r²SCAN run on monoclinic BaAg₈S₅ (P2₁/m) finished: bulk modulus = 52 GPa